LaRh9Sc2 in C2/m, #12, (100)-oriented surface, thickness t = 4.2 Å / HSE06 / density of states within about 0.2 eV of the Fermi energy: 0.743 states/eV per atom
IrPdRh in P-3m1, #164, (10-10)-oriented surface, thickness t = 9.4 Å / HSE03 / density of states within about 0.2 eV of the Fermi energy: 1.022 states/eV per atom
Al3Co2Pd in P4/mmm, #123, (110)-oriented surface, thickness t = 5.9 Å / HSE06 / density of states within about 0.2 eV of the Fermi energy: 0.272 states/eV per atom / spin polarisation near the Fermi level: 11.45 % / max. atomic spin moment ms: 1.657 μB
Cr2B in Fddd, (010) surface, 5.5 Å film / PBEsol / density of states within about 0.2 eV of the Fermi energy: 0.984 states/eV per atom
CsCl-type CuGd, (110)-oriented surface, thickness t = 12.2 Å / HSE06 / density of states within about 0.2 eV of the Fermi energy: 0.694 states/eV per atom / spin polarisation near the Fermi level: 15.69 % / max. atomic spin moment ms: 7.335 μB
CrN4Ti2Zr in R3m, #160 / r²SCAN / density of states within about 0.2 eV of the Fermi energy: 0.314 states/eV per atom / spin polarisation near the Fermi level: -12.35 % / Voigt–Reuss–Hill shear modulus: 178.2 GPa / E_VRH: 438.1 GPa / single-crystal elastic constant C11: 505.0 GPa / single-crystal elastic constant C12: 138.8 GPa
CoNi2, thin film exposing the (001) face, roughly 10 Å in thickness, outermost Ni sites occupied by Ru / PBEsol / density of states within about 0.2 eV of the Fermi energy: 1.313 states/eV per atom / spin polarisation near the Fermi level: -51.22 % / max. atomic spin moment ms: 1.756 μB
AsHfPZr in R3m, #160, (11-20)-oriented surface, thickness t = 7.3 Å / r²SCAN / density of states within about 0.2 eV of the Fermi energy: 0.396 states/eV per atom
GeNbTi in P-62m, #189, (10-10)-oriented surface, thickness t = 11.9 Å / WC / density of states within about 0.2 eV of the Fermi energy: 0.841 states/eV per atom
S2V3 in I4/mmm, #139 / rev-vdW-DF2 / density of states within about 0.2 eV of the Fermi energy: 0.700 states/eV per atom
Al4MgY in Immm, #71, (100)-oriented surface, thickness t = 6.7 Å / r2SCAN+rVV10 (remark: doubtful) / density of states within about 0.2 eV of the Fermi energy: 0.431 states/eV per atom
BC2LaY in I4mm, #107 / r²SCAN / density of states within about 0.2 eV of the Fermi energy: 0.286 states/eV per atom
MgPt2In in I4/mmm / r²SCAN / density of states within about 0.2 eV of the Fermi energy: 0.242 states/eV per atom / mean Fermi velocity ⟨vF⟩: 10.27 10⁵ m/s
As3Y2Zr in I4/mmm, #139 / HISS / density of states within about 0.2 eV of the Fermi energy: 0.229 states/eV per atom
Ru3CoNiAl5 in P4mm / BEEF-vdW / density of states within about 0.2 eV of the Fermi energy: 0.554 states/eV per atom
AsFeK in P4/nmm, #129, (100)-oriented surface, thickness t = 9.6 Å / PBEsol / density of states within about 0.2 eV of the Fermi energy: 0.689 states/eV per atom / spin polarisation near the Fermi level: -18.15 % / max. atomic spin moment ms: 1.729 μB